DFT results

r2SCAN+D3(BJ)-ATM predicts that ordered Mg0.4Zn0.6O (#44) (remark: doubtful: it includes the strain energy of another functional's geometry) has an E_f of -2.1 eV per atom.
DFT (r2SCAN) predicts that ordered In0.25Al0.75Sb (#25) (-0.8% [100] uniaxial strain) has a longest Al–neighbour distance in the first coordination sphere of 2.692 angstrom and a ⟨ε⊥⟩ of 0.200 %.
DFT-PBEsol predicts that Ag2ZnSiSSe3 (#8) has a mean atomic volume of 23 Å³ per atom.
hybrid DFT (HSE06) gives HfPtO4 (I41md) a wavenumber of the lowest-lying optical phonon at the Brillouin zone centre (negative if imaginary) of 94.12 cm^-1.
PET-OMat-S (machine-learned potential) gives Cd4MnSe2Te3 (#44) (remark: not the ground state) a wavenumber of the lowest-lying optical phonon at the Brillouin zone centre (negative if imaginary) of 29.07 cm^-1.
DFT-PBEsol predicts that Ag2Al (#63) has a calculated Eg of 0.0 eV.
DFT-PBEsol gives Rb2AuI (Fm-3m) a mean atomic volume of 37 Å³ per atom.
AM05 gives WSi5C6 (#156) an average DOS within approximately ±0.4 eV of the Fermi level of 0.183 states/eV per atom.
DFT (r2SCAN) gives ordered Ga0.5Al0.5P (#160) ((0001) plane strained biaxially by -0.75%) (remark: without LO-TO splitting) a highest optical phonon frequency at Γ of 450 cm^-1.
DFT (LDA) gives Ge2Se3 (#166) an E_f of -0.2 eV per atom.
HISS gives Ba2CdCaSe4 (#10) a calculated smallest valence-to-conduction band gap at the same k-point of 2.706 eV.
RS-DDH gives YSeF (#129) a calculated smallest valence-to-conduction band gap at the same k-point of 2.063 eV.
DFT (LDA) predicts that La2PtCu (#38) ((100) biaxial strain, ε∥ = -3.6%, ε⊥ = 0) has an average DOS within approximately ±0.2 eV of the Fermi level of 0.933 states/eV per atom and an average vF of 3.653 10⁵ m/s.
hybrid DFT (HSE06) gives Hf4Nb3 (I4/mmm) a mean atomic volume of 21 Å³ per atom.
HSE12s gives Ca2Mg3Au (#166) (remark: doubtful) an average DOS within approximately ±0.2 eV of the Fermi level of 0.567 states/eV per atom.
hybrid DFT (HSE06) predicts that Hf8In (#139) has a calculated Eg of 0.0 eV.
revTPSS gives HfGeO4 (#119) an E_f of -2.5 eV per atom.
DFT-PBEsol predicts that ordered In0.5Ga0.5N (#160) has a mean atomic volume of 13 Å³ per atom.
AM05 predicts that CuAl4InO8 (#160) has an average electron effective mass of 0.41 m₀.
DFT (LDA) predicts that CdMgSTe (Pmm2) (-1.5% biaxial strain in the (100) plane) has a mean atomic volume of 28 Å³ per atom.
PET-MAD-S 1.6 (machine-learned potential) predicts that InBN2 (#115) ((110) plane strained biaxially by +1.5%) has a lattice thermal conductivity at 300 K, averaged over x, y and z of 26.64 W/(m K), a phonon thermal conductivity perpendicular to the c-axis at 300 K of 27.83 W/(m K), a c-axis κ_lat at 300 K of 24.27 W/(m K) and a mean κ_lat of the monoisotopic crystal at T = 300 K of 26.79 W/(m K).
r2SCANh predicts that KLa2FeO6 (R-3) has a mean atomic volume of 14 Å³ per atom.
HISS predicts that Hg3SSe2 (#156) (at 2 GPa) has a calculated smallest valence-to-conduction band gap at the same k-point of 0.375 eV.
vdW-DF3-opt2 predicts that PtPbBiO6 (#149) ((0001) plane strained biaxially by +2.4%) has a mean atomic volume of 14 Å³ per atom.